- 4H-carborundum, Va$_{\mathrm{Si}}$–N$_{\mathrm{C}}$ pair, 4H polytype, charge -1, spin 1, on the hexagonal site of C and the quasi-cubic site of Si, about Cs symmetry, nucleus: C with 4 Si at 1.87 to 1.90 Å, 2.95 Å from the atom with the most spin, mean of 2 alike: r2SCAN on HSE06 geometries (remark: in a test radical the isotropic part was over 25% off the all-electron value) carbon-13 contact hyperfine coupling 8.18 MHz, ¹³C anisotropic hyperfine parameter b (A∥ = a + 2b) 2.81 MHz
- cubic diamond (carbon), H$_{\mathrm{i}}$–N$_{\mathrm{C}}$ pair, charge +1, spin 1/2, about C3v symmetry, nucleus: C with 4 C at 1.51 to 1.55 Å, 4.3 Å from the atom with the most spin, mean of 3 alike: DD-PBE0 on HSE06 geometries carbon-13 contact hyperfine coupling 5.25 MHz, ¹³C anisotropic hyperfine parameter b (A∥ = a + 2b) 0.83 MHz, Voronoi spin population of the atom 0.005 electrons